{"compound": "Ge4Pt4Y3", "space_group": "Immm, #71", "method": "r2SCAN", "elastic constant (C11) [GPa]": 225, "elastic constant (C12) [GPa]": 93.5, "elastic constant (C13) [GPa]": 85.8, "elastic constant (C22) [GPa]": 274, "elastic constant (C23) [GPa]": 85.2, "elastic constant (C33) [GPa]": 256}
{"compound": "Ca2O4Si", "space_group": "P21/m, #11", "method": "r2SCAN", "elastic constant (C11) [GPa]": 172, "elastic constant (C12) [GPa]": 37.9, "elastic constant (C13) [GPa]": 71.3, "elastic constant (C22) [GPa]": 103, "elastic constant (C23) [GPa]": 47.3, "elastic constant (C33) [GPa]": 185}
{"compound": "Ba2LaSe3", "space_group": "P-3m1, #164", "method": "r²SCAN+rVV10", "elastic constant (C11) [GPa]": 85.9, "elastic constant (C12) [GPa]": 26.5, "elastic constant (C13) [GPa]": 38.9, "elastic constant (C33) [GPa]": 79.3, "elastic constant (C44) [GPa]": 42.2, "elastic constant (C14) [GPa]": 17.9}
{"compound": "La3In2Ga", "space_group": "P-3m1", "method": "r2SCAN", "elastic constant (C11) [GPa]": 94.2, "elastic constant (C12) [GPa]": 37.2, "elastic constant (C13) [GPa]": 26.0, "elastic constant (C33) [GPa]": 107, "elastic constant (C44) [GPa]": 21.5, "elastic constant (C14) [GPa]": 13.8}
{"compound": "Ga3Mg2Zn3", "space_group": "Pmmm, #47", "method": "r2SCAN", "elastic constant (C11) [GPa]": 121, "elastic constant (C12) [GPa]": 43.4, "elastic constant (C13) [GPa]": 40.9, "elastic constant (C22) [GPa]": 117, "elastic constant (C23) [GPa]": 39.1, "elastic constant (C33) [GPa]": 109}
{"compound": "Ba2PdPt2", "space_group": "Immm, #71", "method": "r2SCAN", "elastic constant (C44) [GPa]": 14.9, "elastic constant (C55) [GPa]": 14.3, "elastic constant (C66) [GPa]": 37.4}
{"compound": "C9H13ClNO2P", "space_group": "P-1, #2", "method": "r²SCAN+rVV10", "elastic constant (C24) [GPa]": -4.9, "elastic constant (C25) [GPa]": -0.1, "elastic constant (C26) [GPa]": -2.6, "elastic constant (C34) [GPa]": -0.7, "elastic constant (C35) [GPa]": 0.0, "elastic constant (C36) [GPa]": 0.5}
{"compound": "Br5Pr2", "space_group": "P21/m, #11", "method": "r²SCAN+rVV10", "elastic constant (C11) [GPa]": 39.3, "elastic constant (C12) [GPa]": 21.3, "elastic constant (C13) [GPa]": 19.3, "elastic constant (C22) [GPa]": 59.1, "elastic constant (C23) [GPa]": 23.9, "elastic constant (C33) [GPa]": 50.6}
{"compound": "CuNb2", "space_group": "P4/nmm, #129", "method": "r2SCAN", "elastic constant (C11) [GPa]": 235, "elastic constant (C12) [GPa]": 156, "elastic constant (C13) [GPa]": 128, "elastic constant (C33) [GPa]": 278, "elastic constant (C44) [GPa]": 25.4, "elastic constant (C66) [GPa]": 50.3}
{"compound": "Ag7Al2", "space_group": "P-3m1, #164", "method": "r2SCAN", "elastic constant (C11) [GPa]": 165, "elastic constant (C12) [GPa]": 88.8, "elastic constant (C13) [GPa]": 70.7, "elastic constant (C33) [GPa]": 181, "elastic constant (C44) [GPa]": 18.4, "elastic constant (C14) [GPa]": -25.6}
{"compound": "Ba2Ag2CuMgF14", "space_group": "C2/c", "method": "r2SCAN", "elastic constant (C11) [GPa]": 85.8, "elastic constant (C12) [GPa]": 51.4, "elastic constant (C13) [GPa]": 38.1, "elastic constant (C22) [GPa]": 109, "elastic constant (C23) [GPa]": 52.5, "elastic constant (C33) [GPa]": 99.4}
{"compound": "B4HfTi", "space_group": "P6/mmm, #191", "method": "r2SCAN", "elastic constant (C11) [GPa]": 646, "elastic constant (C12) [GPa]": 58.8, "elastic constant (C13) [GPa]": 115, "elastic constant (C33) [GPa]": 460, "elastic constant (C44) [GPa]": 266}
{"compound": "Mn3B4", "space_group": "Immm", "method": "r2SCAN", "elastic constant (C44) [GPa]": 177, "elastic constant (C55) [GPa]": 198, "elastic constant (C66) [GPa]": 186}
{"compound": "Mn5O24P6Sb", "space_group": "P1, #1", "method": "r²SCAN+U", "elastic constant (C44) [GPa]": 54.8, "elastic constant (C55) [GPa]": 42.3, "elastic constant (C66) [GPa]": 50.8, "elastic constant (C14) [GPa]": 0.5, "elastic constant (C15) [GPa]": -9.1, "elastic constant (C16) [GPa]": -5.8}
{"compound": "Ca2Mg3Pt2In", "space_group": "Cm", "method": "r2SCAN", "elastic constant (C11) [GPa]": 77.9, "elastic constant (C12) [GPa]": 40.0, "elastic constant (C13) [GPa]": 37.8, "elastic constant (C22) [GPa]": 88.0, "elastic constant (C23) [GPa]": 53.5, "elastic constant (C33) [GPa]": 90.9}
{"compound": "Ag2Te3Ti", "space_group": "C2/m, #12", "method": "r²SCAN+rVV10", "elastic constant (C44) [GPa]": 22.5, "elastic constant (C55) [GPa]": 22.0, "elastic constant (C66) [GPa]": 8.9, "elastic constant (C15) [GPa]": 5.9, "elastic constant (C25) [GPa]": 8.8, "elastic constant (C35) [GPa]": 7.1}
{"compound": "BaSrSn4", "space_group": "P2/m", "method": "r2SCAN", "elastic constant (C46) [GPa]": 14.1}
{"compound": "Ni2FeGeO6", "space_group": "P1", "method": "r²SCAN+U", "elastic constant (C24) [GPa]": 11.0, "elastic constant (C25) [GPa]": -19.6, "elastic constant (C26) [GPa]": -1.6, "elastic constant (C34) [GPa]": 10.0, "elastic constant (C35) [GPa]": -6.5, "elastic constant (C36) [GPa]": 1.6}
{"compound": "Pr3UO6Cl3", "space_group": "P63/m", "method": "r2SCAN", "elastic constant (C11) [GPa]": 143, "elastic constant (C12) [GPa]": 63.7, "elastic constant (C13) [GPa]": 52.2, "elastic constant (C33) [GPa]": 204, "elastic constant (C44) [GPa]": 43.9}
{"compound": "Cr3KS5", "space_group": "C2/m, #12", "method": "r2SCAN", "elastic constant (C44) [GPa]": 48.8, "elastic constant (C55) [GPa]": 37.3, "elastic constant (C66) [GPa]": 32.3, "elastic constant (C15) [GPa]": -1.8, "elastic constant (C25) [GPa]": 2.1, "elastic constant (C35) [GPa]": -2.0}
{"compound": "Ir3Mg4Zn", "space_group": "I4/mmm, #139", "method": "r2SCAN", "elastic constant (C11) [GPa]": 250, "elastic constant (C12) [GPa]": 36.9, "elastic constant (C13) [GPa]": 103, "elastic constant (C33) [GPa]": 182, "elastic constant (C44) [GPa]": 95.4, "elastic constant (C66) [GPa]": 29.4}
{"compound": "Sc4Sr", "space_group": "I4/mmm, #139", "method": "r2SCAN", "elastic constant (C11) [GPa]": 69.8, "elastic constant (C12) [GPa]": 5.1, "elastic constant (C13) [GPa]": 33.0, "elastic constant (C33) [GPa]": 58.9, "elastic constant (C44) [GPa]": 25.4, "elastic constant (C66) [GPa]": 26.3}
{"compound": "PtSc2Sn2", "space_group": "C2/m, #12", "method": "r2SCAN", "elastic constant (C44) [GPa]": 53.1, "elastic constant (C55) [GPa]": 39.8, "elastic constant (C66) [GPa]": 37.1, "elastic constant (C15) [GPa]": -2.0, "elastic constant (C25) [GPa]": 10.8, "elastic constant (C35) [GPa]": 8.6}
{"compound": "Al2Fe3Ga", "space_group": "Pmmm, #47", "method": "r2SCAN", "elastic constant (C44) [GPa]": 83.9, "elastic constant (C55) [GPa]": 88.7, "elastic constant (C66) [GPa]": 86.5}